First-principles data

Calculations on IrMn4Ta5 (P4/mmm) (+2.4% uniaxial strain along [110]) with r2SCAN (remark: doubtful: the average over energy may be far from the value at the Fermi level itself, and can even change the other way) yield a density of states within about 0.2 eV of the Fermi energy of 0.562 states/eV per atom.
Calculations on AsB4GaSb4 (Cm) (-3.6% biaxial strain in the (001) plane, other dimensions held) with r2SCAN yield a density of states within about 0.2 eV of the Fermi energy of 0.057 states/eV per atom, a ΔE vs. the undeformed cell of 38.97 meV atom⁻¹ and an average in-plane stress (σxx + σyy)/2 (tensile > 0) of -9.599 GPa.
Calculations on MoSe4Zr (Cm) (on the lattice of TiMoSe4) with r2SCAN+SOC yield a density of states within about 0.2 eV of the Fermi energy of 0.410 states/eV per atom.
Calculations on B20 MnSi (+1.5% uniaxial strain along [001], other dimensions held) with EV93 yield a density of states within about 0.2 eV of the Fermi energy of 0.531 states/eV per atom, a near-EF spin polarization of -67.22 % and a maximum atom-resolved spin moment of 1.078 Bohr magnetons. When unstrained MnSi (cubic B20, P213) is measured, the ordered moment is 0.4 μB (for Mn, helimagnetic ordered state).
Calculations on Te3V (Cmcm) (at 1 GPa) with LDA yield a density of states within about 0.2 eV of the Fermi energy of 0.516 states/eV per atom.
With TPSS, we obtain for rock-salt TaC (Fm-3m) a density of states within about 0.2 eV of the Fermi energy of 0.313 states/eV per atom and a mean Fermi velocity ⟨vF⟩ of 9.530 10⁵ m/s.
With LDA, we obtain for Fe3Ir (P4/mmm) a density of states within about 0.2 eV of the Fermi energy of 1.064 states/eV per atom, a mean Fermi velocity ⟨vF⟩ of 2.917 10⁵ m/s, a near-EF spin polarization of -2.45 % and a maximum atom-resolved spin moment of 2.471 Bohr magnetons.
With r2SCAN, we obtain for Li5AgSe4 (C2/m) a density of states within about 0.2 eV of the Fermi energy of 0.127 states/eV per atom.
Calculations on a free-standing 2D crystal of SeSnTe with r2SCAN yield a density of states within about 0.2 eV of the Fermi energy of 0.179 states/eV per atom.
With PBEsol, we obtain for AlInNi2 (P4/mmm) a density of states within about 0.2 eV of the Fermi energy of 0.450 states/eV per atom, a mean Fermi velocity ⟨vF⟩ of 6.374 10⁵ m/s, an arithmetic mean of the Voigt and Reuss shear moduli of 60.40 GPa, a polycrystalline Young's modulus (Hill) of 159.9 GPa, a single-crystal elastic constant C11 of 200.0 GPa and a single-crystal elastic constant C12 of 132.0 GPa.
Calculations on Hf2Pt3Si4 (P-3m1) with SCAN yield a density of states within about 0.2 eV of the Fermi energy of 0.359 states/eV per atom.
With PBEsol, we obtain for AgCu2Ir3 (P3m1) (+1% biaxial strain in the (10-10) plane, other dimensions held) a density of states within about 0.2 eV of the Fermi energy of 0.842 states/eV per atom, a ΔE vs. the undeformed cell of 4.367 meV atom⁻¹ and an average in-plane stress (σxx + σyy)/2 (tensile > 0) of 5.188 GPa.
With PBEsol+SOC, we obtain for NiPt2Zr (I4/mmm) a density of states within about 0.2 eV of the Fermi energy of 0.546 states/eV per atom.
With PBEsol, we obtain for BaFInSi (P4/nmm) a density of states within about 0.2 eV of the Fermi energy of 0.110 states/eV per atom.
Calculations on HfMoNb (P4/nmm) with MS2 yield a density of states within about 0.2 eV of the Fermi energy of 1.223 states/eV per atom.
With r2SCAN+rVV10, we obtain for TaIr (Cmcm) a density of states within about 0.2 eV of the Fermi energy of 0.535 states/eV per atom and a mean Fermi velocity ⟨vF⟩ of 3.780 10⁵ m/s.